clean AlN(10-10) slab, surface Al atom (bonded to H and 3 N; 0.1 Å below the adsorbate-free surface's top heavy atom) beside intact adsorbed SiH3(NMe2), θ = 1.08 nm⁻²; r²SCAN ΔSCF on r²SCAN+rVV10 geometries (remark: its lab check passed, but had no case like this; at best metastable, as a reacted form is lower); Al 2p3/2 binding energy shift relative to the substrate peak -0.15 eV; initial-state Al 2p3/2 chemical shift referenced to the substrate signal -0.17 eV; final-state contribution to the Al 2p3/2 core-level shift relative to the substrate peak 0.02 eV